hybrid DFT (HSE06) run on orthorhombic YGaN2 (#26) finished: calculated smallest direct band-gap energy Eg,dir = 2.39 eV
DFT (r2SCAN) run on orthorhombic Ta2S (#57), point defect N_i finished: single-atom nitrogen binding energy in the host = 1.35 eV, partial atomic volume of a single added N atom = 4.5 Å3, change in total magnetic moment of the cell on adding one N atom = 0.00 Bohr magnetons
r²SCAN+rVV10 run on orthorhombic InGa2N3 (#36), (010)-oriented surface finished: surface energy σ = 1.90 J m-2
DFT (r2SCAN) run on Y4Mg3In (Im-3m) finished: formation energy per atom = -0.27 eV/atom
r²SCAN+rVV10 run on Ba2YInSe5 (Cmc21) finished: formation energy per atom = -1.94 eV/atom
DFT (r2SCAN) run on ilmenite-type LiNbO3 finished: electron polaron level below the CBM = 2.10 eV, EST (electron) = 0.84 eV, self-trapping energy of a metal- or metalloid-centered electron polaron = 0.84 eV
DFT (r2SCAN) run on hexagonal V5Ge3B (#193), spin polarization neglected finished: volume = 12.6 Å³/atom
DFT (r2SCAN) run on hexagonal Cr47C48Sb (#189) finished: volume = 8.3 Å³/atom